Calculated properties

CaPt2Zn2 in I4/mmm, No. 139 was studied in r²SCAN, where its partial DOS of Ca 3d states at EF per eV and Ca atom equals 0.21, its partial DOS of Pt 5d states at EF per eV and Pt atom equals 0.17 and its partial DOS of Zn 3d states at EF per eV and Zn atom equals 0.009.